r2SCAN+rVV10 gives CuInMnSe₃ (Cm) an elastic constant (C46) of -6.3 GPa.